At the r2SCAN with a full core hole level, an O atom (neighbours Zn at 2.01 Å (which has 4 O), Zn at 2.03 Å (4 O), Zn at 2.03 Å (4 O), In at 2.06 Å (5 O)) in amorphous phase of InGaZnO₄ (270 K/ps quench) (melt-quench model no. 5, without defects, 1 eV smearing, energy calibration from the experimental ZnO peak position) (remark: such values missed their lab check; a learned potential made the glass) shows an oxygen K-edge XAS onset (0.25 Mb cross-section threshold) of 531.58 eV, an O K-edge absorption centroid position in the 528–548 eV window of 538.65 eV, an O K-edge XAS peak position (1st of 4 peaks) of 534.7 eV, an O K-edge photoabsorption peak location (no. 2 of 4) of 538.4 eV, an oxygen K-edge NEXAFS peak position (3rd peak out of 4) of 540.6 eV and a photon energy of the 4th of 4 absorption maxima at the oxygen K edge of 546.2 eV. According to r2SCAN with half a core hole, an O atom (neighbours Ga at 1.85 Å (which has 4 O), Ga at 1.88 Å (4 O), In at 2.20 Å (5 O)) in amorphous indium gallium zinc oxide with an atomic ratio of In:Ga:Zn = 3:2:1 (melt-quench model no. 6, without defects, 1 eV smearing, energy calibration from the experimental ZnO peak position) (remark: such values missed their lab check; a learned potential made the glass) has an oxygen K-edge XAS onset (0.25 Mb cross-section threshold) of 532.38 eV, an O K-edge absorption centroid position in the 528–548 eV window of 538.96 eV, an O K-edge XAS peak position (1st of 2 peaks) of 536.2 eV and an O K-edge photoabsorption peak location (no. 2 of 2) of 545.0 eV. At the r2SCAN with half a core hole level, an O atom (neighbours Ga at 1.84 Å (which has 4 O), Zn at 1.90 Å (3 O), Zn at 2.13 Å (4 O), In at 2.37 Å (6 O); 3.01 Å from the defect) at an O vacancy (charge +2; the missing O was bonded to 1 In, 1 Ga and 1 Zn; nearest metals Zn at 2.4 Å, In at 2.9 Å, Ga at 3.2 Å, Ga at 3.3 Å and Ga at 3.4 Å) in amorphous indium gallium zinc oxide with an atomic ratio of In:Ga:Zn = 1:3:2 (smeared by 1 eV, energy axis anchored to the peak position measured for ZnO) (remark: such values missed their lab check; a learned potential made the glass) shows an oxygen K-edge XAS onset (0.25 Mb cross-section threshold) of 532.43 eV, an O K-edge absorption centroid position in the 528–548 eV window of 538.74 eV, an O K-edge XAS peak position (1st of 2 peaks) of 536.5 eV and an O K-edge photoabsorption peak location (no. 2 of 2) of 544.6 eV. At the r2SCAN with a full core hole level, an O atom (neighbours Ga at 1.84 Å (which has 4 O), Ga at 1.84 Å (4 O), In at 2.26 Å (6 O)) in In-Ga-O in the amorphous phase (In:Ga at. ratio 1:5) (melt-quench model no. 3, without defects, 1 eV smearing, energy calibration from the experimental ZnO peak position) (remark: such values missed their lab check; a learned potential made the glass) shows an oxygen K-edge XAS onset (0.25 Mb cross-section threshold) of 532.54 eV, an O K-edge absorption centroid position in the 528–548 eV window of 538.35 eV, an O K-edge XAS peak position (1st of 2 peaks) of 534.4 eV and an O K-edge photoabsorption peak location (no. 2 of 2) of 539.3 eV. At the r2SCAN with half a core hole level, an O atom (of a hydroxyl; neighbours Ga at 1.90 Å (which has 4 O), Ga at 2.15 Å (6 O), In at 2.59 Å (5 O); H at 0.986 Å; 0.99 Å from the defect) at interstitial H (charge +1; as a hydroxyl; nearest metals Ga at 2.3 Å, Ga at 2.7 Å, In at 2.7 Å, Ga at 2.8 Å and Ga at 2.9 Å) in In-Ga-O in the amorphous phase (In:Ga at. ratio 1:2) (smeared by 1 eV, energy axis anchored to the peak position measured for ZnO) (remark: such values missed their lab check; a learned potential made the glass; includes a lasting rearrangement of the glass) shows an oxygen K-edge XAS onset (0.25 Mb cross-section threshold) of 533.74 eV, an O K-edge absorption centroid position in the 528–548 eV window of 540.42 eV and a position of the only O K-edge absorption peak of 540.9 eV. At the r2SCAN with half a core hole level, an O atom (neighbours Zn at 1.98 Å (which has 4 O), Zn at 2.00 Å (4 O), Zn at 2.16 Å (4 O), In at 2.20 Å (5 O); 1.61 Å from the defect) at an O vacancy (charge +2; the missing O was bonded to 1 In and 3 Zn; nearest metals Zn at 1.8 Å, Zn at 2.0 Å, In at 2.7 Å, Zn at 2.7 Å and In at 3.3 Å) in In-Zn-O in the amorphous phase (In:Zn at. ratio 2:1) (smeared by 1 eV, energy axis anchored to the peak position measured for ZnO) (remark: such values missed their lab check; a learned potential made the glass) shows an oxygen K-edge XAS onset (0.25 Mb cross-section threshold) of 531.59 eV, an O K-edge absorption centroid position in the 528–548 eV window of 538.22 eV, an O K-edge XAS peak position (1st of 2 peaks) of 535.2 eV and an O K-edge photoabsorption peak location (no. 2 of 2) of 536.9 eV. According to r2SCAN with a full core hole, an O atom (neighbours Zn at 1.85 Å (which has 3 O), Zn at 2.01 Å (4 O), Zn at 2.07 Å (4 O), In at 2.09 Å (5 O); 3.67 Å from the defect) at an O vacancy (charge +2; the missing O was bonded to 1 In and 2 Zn; nearest metals Zn at 2.0 Å, In at 2.1 Å, Zn at 2.4 Å, Zn at 3.4 Å and Zn at 3.4 Å) in In-Zn-O in the amorphous phase (In:Zn at. ratio 1:1) (smeared by 1 eV, energy axis anchored to the peak position measured for ZnO) (remark: such values missed their lab check; a learned potential made the glass; includes a lasting rearrangement of the glass) has an oxygen K-edge XAS onset (0.25 Mb cross-section threshold) of 531.72 eV, an O K-edge absorption centroid position in the 528–548 eV window of 538.74 eV, an O K-edge XAS peak position (1st of 4 peaks) of 533.0 eV, an O K-edge photoabsorption peak location (no. 2 of 4) of 536.5 eV, an oxygen K-edge NEXAFS peak position (3rd peak out of 4) of 543.6 eV and a photon energy of the 4th of 4 absorption maxima at the oxygen K edge of 545.7 eV. At the r2SCAN with half a core hole level, a random O atom in In-Ga-O in the amorphous phase (In:Ga at. ratio 1:1) (non-defective) (remark: such values missed their lab check; a learned potential made the glass) shows a mean O K-edge absorption onset over 64 sites (cross-section threshold 0.25 Mb, 1 eV broadening, calibrated to the measured ZnO peak) of 532.03 eV, an O K-edge onset (σ = 0.25 Mb, 1 eV broadening, calibrated to expt. ZnO peak, min. of 64 sites) of 530.78 eV, an O K-edge onset (σ = 0.25 Mb, 1 eV broadening, calibrated to expt. ZnO peak, max. of 64 sites) of 533.13 eV, a site-to-site variation in the oxygen K-edge onset (1σ, 64 sites) of 0.52 eV, a mean O K-edge absorption threshold energy over the 15 sites coordinated to 2 In and 1 Ga (defined at 0.25 Mb, 1 eV broadening, energy axis calibrated on the measured ZnO peak) of 531.76 eV and a mean O K-edge absorption threshold energy over the 12 sites coordinated to 2 In and 2 Ga (defined at 0.25 Mb, 1 eV broadening, energy axis calibrated on the measured ZnO peak) of 532.27 eV. At the r2SCAN with a full core hole level, an O atom (neighbours Ga at 1.83 Å (which has 4 O), Zn at 2.07 Å (4 O), In at 2.16 Å (6 O), In at 2.29 Å (6 O)) in amorphous In-Ga-Zn oxide (In:Ga:Zn = 1:1:2) (defect-free, quenched sample 8, 1 eV broadening, energy scale calibrated to ZnO's measured peak) (remark: such values missed their lab check; a learned potential made the glass) shows an oxygen K-edge XAS onset (0.25 Mb cross-section threshold) of 532.65 eV, an O K-edge absorption centroid position in the 528–548 eV window of 538.52 eV, an O K-edge XAS peak position (1st of 4 peaks) of 534.4 eV, an O K-edge photoabsorption peak location (no. 2 of 4) of 537.8 eV, an oxygen K-edge NEXAFS peak position (3rd peak out of 4) of 541.0 eV and a photon energy of the 4th of 4 absorption maxima at the oxygen K edge of 546.0 eV. According to r2SCAN with half a core hole, an O atom (neighbours Ga at 1.90 Å (which has 4 O), Ga at 1.93 Å (4 O), Zn at 2.04 Å (4 O), In at 2.33 Å (5 O); 3.16 Å from the defect) at an O vacancy (charge 0; the missing O was bonded to 2 In and 2 Zn; nearest metals In at 1.5 Å, Zn at 1.8 Å, Zn at 2.2 Å, Ga at 3.0 Å and In at 3.1 Å) in amorphous indium gallium zinc oxide with an atomic ratio of In:Ga:Zn = 1:1:4 (smeared by 1 eV, energy axis anchored to the peak position measured for ZnO) (remark: such values missed their lab check; a learned potential made the glass) has an oxygen K-edge XAS onset (0.25 Mb cross-section threshold) of 532.52 eV, an O K-edge absorption centroid position in the 528–548 eV window of 539.09 eV, an O K-edge XAS peak position (1st of 2 peaks) of 535.8 eV and an O K-edge photoabsorption peak location (no. 2 of 2) of 540.2 eV. According to r2SCAN with a full core hole, an O atom (neighbours Ga at 1.87 Å (which has 5 O), Ga at 1.88 Å (3 O), In at 2.08 Å (5 O); 2.57 Å from the defect) at an O vacancy (charge 0; the missing O was bonded to 1 In and 2 Ga; nearest metals Ga at 1.6 Å, Ga at 1.6 Å, In at 2.9 Å, Ga at 3.1 Å and Zn at 3.1 Å) in amorphous indium gallium zinc oxide with an atomic ratio of In:Ga:Zn = 1:2:1 (smeared by 1 eV, energy axis anchored to the peak position measured for ZnO) (remark: such values missed their lab check; a learned potential made the glass) has an oxygen K-edge XAS onset (0.25 Mb cross-section threshold) of 532.18 eV, an O K-edge absorption centroid position in the 528–548 eV window of 538.53 eV, an O K-edge XAS peak position (1st of 3 peaks) of 535.2 eV, an O K-edge photoabsorption peak location (no. 2 of 3) of 538.0 eV and an oxygen K-edge NEXAFS peak position (3rd peak out of 3) of 545.7 eV. According to LAK with a full core hole on r2SCAN geometries, an O atom (neighbours In at 2.10 Å (which has 5 O), In at 2.26 Å (6 O), In at 2.27 Å (6 O), In at 2.35 Å (6 O)) in amorphous In₂O₃ (a-In₂O₃) (melt-quench model no. 7, without defects, 1 eV smearing, energy calibration from the experimental ZnO peak position) (remark: such values missed their lab check; a learned potential made the glass) has an oxygen K-edge XAS onset (0.25 Mb cross-section threshold) of 531.31 eV, an O K-edge absorption centroid position in the 528–548 eV window of 538.03 eV, an O K-edge XAS peak position (1st of 2 peaks) of 533.1 eV and an O K-edge photoabsorption peak location (no. 2 of 2) of 538.5 eV. According to r2SCAN with a full core hole, an O atom (neighbours Zn at 1.95 Å (which has 4 O), Zn at 2.00 Å (4 O), Zn at 2.03 Å (5 O), In at 2.10 Å (5 O)) in amorphous indium gallium zinc oxide with an atomic ratio of In:Ga:Zn = 2:1:2 (melt-quench model no. 5, without defects, 1 eV smearing, energy calibration from the experimental ZnO peak position) (remark: such values missed their lab check; a learned potential made the glass) has an oxygen K-edge XAS onset (0.25 Mb cross-section threshold) of 532.06 eV, an O K-edge absorption centroid position in the 528–548 eV window of 538.66 eV, an O K-edge XAS peak position (1st of 2 peaks) of 534.5 eV and an O K-edge photoabsorption peak location (no. 2 of 2) of 539.6 eV. At the r2SCAN with a full core hole level, an O atom (neighbours Zn at 2.02 Å (which has 5 O), Zn at 2.06 Å (4 O), In at 2.38 Å (6 O), In at 2.41 Å (6 O), In at 2.42 Å (6 O)) in In-Zn-O in the amorphous phase (In:Zn at. ratio 1:2) (melt-quench model no. 4, without defects, 1 eV smearing, energy calibration from the experimental ZnO peak position) (remark: such values missed their lab check; a learned potential made the glass) shows an oxygen K-edge XAS onset (0.25 Mb cross-section threshold) of 531.66 eV, an O K-edge absorption centroid position in the 528–548 eV window of 537.88 eV, an O K-edge XAS peak position (1st of 2 peaks) of 533.8 eV and an O K-edge photoabsorption peak location (no. 2 of 2) of 537.8 eV. According to r2SCAN with a full core hole, an O atom (of a hydroxyl; neighbours Ga at 1.88 Å (which has 4 O), Zn at 2.00 Å (5 O); H at 0.966 Å; 0.97 Å from the defect) at interstitial H (charge +1; as a hydroxyl; nearest metals Ga at 2.4 Å, Zn at 2.4 Å, Ga at 3.0 Å, Zn at 3.1 Å and Zn at 3.5 Å) in Ga-Zn-O in the amorphous phase (Ga:Zn at. ratio 1:1) (smeared by 1 eV, energy axis anchored to the peak position measured for ZnO) (remark: such values missed their lab check; a learned potential made the glass) has an oxygen K-edge XAS onset (0.25 Mb cross-section threshold) of 533.45 eV, an O K-edge absorption centroid position in the 528–548 eV window of 539.31 eV, an O K-edge XAS peak position (1st of 2 peaks) of 536.0 eV and an O K-edge photoabsorption peak location (no. 2 of 2) of 542.4 eV. According to r2SCAN with half a core hole, an O atom (neighbours Ga at 1.90 Å (which has 4 O), Zn at 2.00 Å (4 O), Zn at 2.03 Å (4 O), Zn at 2.12 Å (4 O)) in Ga-Zn-O in the amorphous phase (Ga:Zn at. ratio 1:5) (melt-quench model no. 5, without defects, 1 eV smearing, energy calibration from the experimental ZnO peak position) (remark: such values missed their lab check; a learned potential made the glass) has an oxygen K-edge XAS onset (0.25 Mb cross-section threshold) of 532.50 eV, an O K-edge absorption centroid position in the 528–548 eV window of 538.88 eV, an O K-edge XAS peak position (1st of 2 peaks) of 535.0 eV and an O K-edge photoabsorption peak location (no. 2 of 2) of 544.3 eV. According to LAK with a full core hole on r2SCAN geometries, an O atom (neighbours Ga at 1.82 Å (which has 4 O), Ga at 1.94 Å (5 O), Ga at 1.98 Å (6 O); 2.28 Å from the defect) at an O vacancy (charge +2; the missing O was bonded to 3 Ga; nearest metals Ga at 2.1 Å, Ga at 2.1 Å, Ga at 2.2 Å, Ga at 3.1 Å and Ga at 3.1 Å) in amorphous Ga₂O₃ (a-Ga₂O₃) (smeared by 1 eV, energy axis anchored to the peak position measured for ZnO) (remark: such values missed their lab check; a learned potential made the glass) has an oxygen K-edge XAS onset (0.25 Mb cross-section threshold) of 532.77 eV, an O K-edge absorption centroid position in the 528–548 eV window of 538.94 eV, an O K-edge XAS peak position (1st of 4 peaks) of 533.8 eV, an O K-edge photoabsorption peak location (no. 2 of 4) of 536.4 eV, an oxygen K-edge NEXAFS peak position (3rd peak out of 4) of 540.0 eV and a photon energy of the 4th of 4 absorption maxima at the oxygen K edge of 543.0 eV. At the r2SCAN with half a core hole level, an O atom (of a hydroxyl; neighbours Zn at 2.06 Å (which has 4 O), Zn at 2.07 Å (4 O), Zn at 2.12 Å (4 O); H at 0.972 Å; 0.97 Å from the defect) at interstitial H (charge +1; as a hydroxyl; nearest metals Zn at 2.3 Å, Zn at 2.4 Å, Zn at 2.5 Å, Zn at 2.8 Å and In at 3.3 Å) in In-Zn-O in the amorphous phase (In:Zn at. ratio 1:3) (smeared by 1 eV, energy axis anchored to the peak position measured for ZnO) (remark: such values missed their lab check; a learned potential made the glass; includes a lasting rearrangement of the glass) shows an oxygen K-edge XAS onset (0.25 Mb cross-section threshold) of 533.74 eV, an O K-edge absorption centroid position in the 528–548 eV window of 539.94 eV, an O K-edge XAS peak position (1st of 3 peaks) of 535.6 eV, an O K-edge photoabsorption peak location (no. 2 of 3) of 540.0 eV and an oxygen K-edge NEXAFS peak position (3rd peak out of 3) of 544.5 eV. At the r2SCAN with half a core hole level, an O atom (neighbours Zn at 1.98 Å (which has 4 O), Zn at 1.99 Å (4 O), Zn at 2.00 Å (4 O), Zn at 2.06 Å (4 O)) in amorphous In-Zn oxide (In:Zn = 1:5) (defect-free, quenched sample 1, 1 eV broadening, energy scale calibrated to ZnO's measured peak) (remark: such values missed their lab check; a learned potential made the glass) shows an oxygen K-edge XAS onset (0.25 Mb cross-section threshold) of 532.11 eV, an O K-edge absorption centroid position in the 528–548 eV window of 538.63 eV, an O K-edge XAS peak position (1st of 2 peaks) of 536.1 eV and an O K-edge photoabsorption peak location (no. 2 of 2) of 545.9 eV. According to r2SCAN with half a core hole, an O atom (neighbours Zn at 1.86 Å (which has 4 O), Zn at 1.88 Å (4 O), In at 2.03 Å (4 O)) in amorphous indium gallium zinc oxide with an atomic ratio of In:Ga:Zn = 5:1:6 (melt-quench model no. 5, without defects, 1 eV smearing, energy calibration from the experimental ZnO peak position) (remark: such values missed their lab check; a learned potential made the glass) has an oxygen K-edge XAS onset (0.25 Mb cross-section threshold) of 531.53 eV, an O K-edge absorption centroid position in the 528–548 eV window of 538.82 eV and a position of the only O K-edge absorption peak of 537.0 eV. According to r2SCAN with a full core hole, an O atom (neighbours Ga at 1.82 Å (which has 4 O), Zn at 1.99 Å (5 O), Zn at 2.04 Å (6 O), Ga at 2.29 Å (5 O)) in Ga-Zn-O in the amorphous phase (Ga:Zn at. ratio 5:1) (melt-quench model no. 3, without defects, 1 eV smearing, energy calibration from the experimental ZnO peak position) (remark: such values missed their lab check; a learned potential made the glass) has an oxygen K-edge XAS onset (0.25 Mb cross-section threshold) of 532.12 eV, an O K-edge absorption centroid position in the 528–548 eV window of 538.83 eV, an O K-edge XAS peak position (1st of 2 peaks) of 534.7 eV and an O K-edge photoabsorption peak location (no. 2 of 2) of 541.1 eV. At the r2SCAN with a full core hole level, an O atom (neighbours Zn at 2.07 Å (which has 4 O), In at 2.16 Å (5 O), In at 2.19 Å (6 O), In at 2.33 Å (6 O)) in In-Zn-O in the amorphous phase (In:Zn at. ratio 5:1) (melt-quench model no. 3, without defects, 1 eV smearing, energy calibration from the experimental ZnO peak position) (remark: such values missed their lab check; a learned potential made the glass) shows an oxygen K-edge XAS onset (0.25 Mb cross-section threshold) of 531.71 eV, an O K-edge absorption centroid position in the 528–548 eV window of 537.99 eV, an O K-edge XAS peak position (1st of 3 peaks) of 533.2 eV, an O K-edge photoabsorption peak location (no. 2 of 3) of 534.5 eV and an oxygen K-edge NEXAFS peak position (3rd peak out of 3) of 538.9 eV. At the LAK with a full core hole on r2SCAN geometries level, an O atom (neighbours In at 2.03 Å (which has 4 O), In at 2.04 Å (4 O), In at 2.12 Å (6 O); 1.82 Å from the defect) at an O vacancy (charge +2; the missing O was bonded to 3 In and 1 Ga; nearest metals In at 2.3 Å, Ga at 2.4 Å, In at 2.5 Å, In at 3.2 Å and Ga at 3.5 Å) in amorphous In-Ga oxide (In:Ga = 2:1) (1 eV broadening, energy scale calibrated to ZnO's measured peak) (remark: such values missed their lab check; a learned potential made the glass) shows an oxygen K-edge XAS onset (0.25 Mb cross-section threshold) of 531.58 eV, an O K-edge absorption centroid position in the 528–548 eV window of 538.33 eV, an O K-edge XAS peak position (1st of 2 peaks) of 533.0 eV and an O K-edge photoabsorption peak location (no. 2 of 2) of 537.5 eV. According to r2SCAN with a full core hole, an O atom (neighbours In at 2.17 Å (which has 5 O), In at 2.21 Å (6 O), In at 2.21 Å (5 O), In at 2.23 Å (6 O)) in amorphous indium gallium zinc oxide with an atomic ratio of In:Ga:Zn = 2:3:1 (melt-quench model no. 7, without defects, 1 eV smearing, energy calibration from the experimental ZnO peak position) (remark: such values missed their lab check; a learned potential made the glass) has an oxygen K-edge XAS onset (0.25 Mb cross-section threshold) of 531.45 eV, an O K-edge absorption centroid position in the 528–548 eV window of 538.56 eV, an O K-edge XAS peak position (1st of 3 peaks) of 532.6 eV, an O K-edge photoabsorption peak location (no. 2 of 3) of 535.4 eV and an oxygen K-edge NEXAFS peak position (3rd peak out of 3) of 540.0 eV. At the r2SCAN with half a core hole level, an O atom (neighbours Ga at 1.83 Å (which has 4 O), Ga at 1.84 Å (4 O), Zn at 2.13 Å (4 O); 3.5 Å from the defect) at an O vacancy (charge +2; the missing O was bonded to 1 Ga and 2 Zn; nearest metals Ga at 1.9 Å, Zn at 2.6 Å, Zn at 3.0 Å, Ga at 3.0 Å and Zn at 3.6 Å) in Ga-Zn-O in the amorphous phase (Ga:Zn at. ratio 1:2) (smeared by 1 eV, energy axis anchored to the peak position measured for ZnO) (remark: such values missed their lab check; a learned potential made the glass) shows an oxygen K-edge XAS onset (0.25 Mb cross-section threshold) of 532.16 eV, an O K-edge absorption centroid position in the 528–548 eV window of 538.94 eV, an O K-edge XAS peak position (1st of 2 peaks) of 536.4 eV and an O K-edge photoabsorption peak location (no. 2 of 2) of 541.2 eV. At the r2SCAN with a full core hole level, an O atom (neighbours Ga at 1.84 Å (which has 4 O), Ga at 1.84 Å (4 O), Zn at 2.05 Å (4 O); 2.13 Å from the defect) at an O vacancy (charge +2; the missing O was bonded to 1 Ga and 2 Zn; nearest metals Ga at 1.9 Å, Zn at 2.9 Å, Ga at 2.9 Å, Zn at 3.0 Å and Zn at 3.1 Å) in amorphous Ga-Zn oxide (Ga:Zn = 2:1) (1 eV broadening, energy scale calibrated to ZnO's measured peak) (remark: such values missed their lab check; a learned potential made the glass) shows an oxygen K-edge XAS onset (0.25 Mb cross-section threshold) of 532.48 eV, an O K-edge absorption centroid position in the 528–548 eV window of 538.86 eV, an O K-edge XAS peak position (1st of 4 peaks) of 534.0 eV, an O K-edge photoabsorption peak location (no. 2 of 4) of 536.7 eV, an oxygen K-edge NEXAFS peak position (3rd peak out of 4) of 540.5 eV and a photon energy of the 4th of 4 absorption maxima at the oxygen K edge of 545.4 eV. At the r2SCAN with half a core hole level, an O atom (neighbours Ga at 1.83 Å (which has 4 O), Ga at 1.88 Å (5 O), Ga at 1.95 Å (5 O)) in amorphous indium gallium zinc oxide with an atomic ratio of In:Ga:Zn = 1:4:1 (melt-quench model no. 4, without defects, 1 eV smearing, energy calibration from the experimental ZnO peak position) (remark: such values missed their lab check; a learned potential made the glass) shows an oxygen K-edge XAS onset (0.25 Mb cross-section threshold) of 532.56 eV, an O K-edge absorption centroid position in the 528–548 eV window of 539.87 eV, an O K-edge XAS peak position (1st of 2 peaks) of 534.3 eV and an O K-edge photoabsorption peak location (no. 2 of 2) of 541.2 eV. At the LAK with a full core hole on r2SCAN geometries level, an O atom (neighbours Zn at 1.95 Å (which has 4 O), In at 2.10 Å (5 O), In at 2.20 Å (5 O), In at 2.37 Å (6 O); 1.8 Å from the defect) at an O vacancy (charge +2; the missing O was bonded to 2 In and 2 Zn; nearest metals Zn at 1.8 Å, Zn at 2.0 Å, In at 2.4 Å, In at 2.4 Å and Ga at 3.1 Å) in amorphous In-Ga-Zn oxide (In:Ga:Zn = 5:1:3) (1 eV broadening, energy scale calibrated to ZnO's measured peak) (remark: such values missed their lab check; a learned potential made the glass; includes a lasting rearrangement of the glass) shows an oxygen K-edge XAS onset (0.25 Mb cross-section threshold) of 531.43 eV, an O K-edge absorption centroid position in the 528–548 eV window of 538.33 eV, an O K-edge XAS peak position (1st of 3 peaks) of 532.8 eV, an O K-edge photoabsorption peak location (no. 2 of 3) of 537.9 eV and an oxygen K-edge NEXAFS peak position (3rd peak out of 3) of 545.6 eV. According to LAK with a full core hole on r2SCAN geometries, an O atom (of a hydroxyl; neighbours Ga at 1.89 Å (which has 4 O), Zn at 2.10 Å (5 O), Zn at 2.21 Å (4 O); H at 0.977 Å; 0.98 Å from the defect) at interstitial H (charge +1; as a hydroxyl; nearest metals Zn at 2.3 Å, Ga at 2.5 Å, Ga at 2.6 Å, Zn at 2.7 Å and Ga at 3.1 Å) in amorphous indium gallium zinc oxide with an atomic ratio of In:Ga:Zn = 1:3:6 (smeared by 1 eV, energy axis anchored to the peak position measured for ZnO) (remark: such values missed their lab check; a learned potential made the glass) has an oxygen K-edge XAS onset (0.25 Mb cross-section threshold) of 534.23 eV, an O K-edge absorption centroid position in the 528–548 eV window of 539.44 eV and a position of the only O K-edge absorption peak of 537.2 eV. According to r2SCAN with half a core hole, an O atom (neighbours Ga at 1.93 Å (which has 3 O), Zn at 2.06 Å (5 O), In at 2.11 Å (6 O), In at 2.30 Å (6 O); 3.07 Å from the defect) at an O vacancy (charge 0; the missing O was bonded to 1 In, 1 Ga and 1 Zn; nearest metals Ga at 1.7 Å, Zn at 1.9 Å, In at 2.4 Å, Zn at 3.0 Å and Zn at 3.5 Å) in amorphous indium gallium zinc oxide with an atomic ratio of In:Ga:Zn = 4:2:3 (smeared by 1 eV, energy axis anchored to the peak position measured for ZnO) (remark: such values missed their lab check; a learned potential made the glass) has an oxygen K-edge XAS onset (0.25 Mb cross-section threshold) of 531.87 eV, an O K-edge absorption centroid position in the 528–548 eV window of 538.73 eV, an O K-edge XAS peak position (1st of 2 peaks) of 533.7 eV and an O K-edge photoabsorption peak location (no. 2 of 2) of 538.8 eV. At the r2SCAN with half a core hole level, an O atom (neighbours In at 2.03 Å (which has 5 O), In at 2.12 Å (5 O), In at 2.17 Å (5 O); 2.7 Å from the defect) at an O vacancy (charge 0; the missing O was bonded to 3 In; nearest metals In at 1.7 Å, In at 2.1 Å, In at 2.5 Å, In at 3.1 Å and In at 3.1 Å) in amorphous In-Ga-Zn oxide (In:Ga:Zn = 4:1:1) (1 eV broadening, energy scale calibrated to ZnO's measured peak) (remark: such values missed their lab check; a learned potential made the glass; it may ionize in a larger cell) shows an oxygen K-edge XAS onset (0.25 Mb cross-section threshold) of 530.85 eV, an O K-edge absorption centroid position in the 528–548 eV window of 538.38 eV, an O K-edge XAS peak position (1st of 4 peaks) of 533.0 eV, an O K-edge photoabsorption peak location (no. 2 of 4) of 535.6 eV, an oxygen K-edge NEXAFS peak position (3rd peak out of 4) of 538.0 eV and a photon energy of the 4th of 4 absorption maxima at the oxygen K edge of 545.6 eV.